DFT results

| compound | symmetry | system | theory | ΔE vs. competing-phase mixture (PBEsol) [meV/atom] |
|---|---|---|---|---|
| monoclinic O₁₀Zr₉ | C2 | compare: mixture | PBEsol against the same mixture relaxed again | 32 |
| hexagonal C₂Hf₃Si | P6₃/mmc | compare: mixture | PBEsol against the same mixture relaxed again | 37 |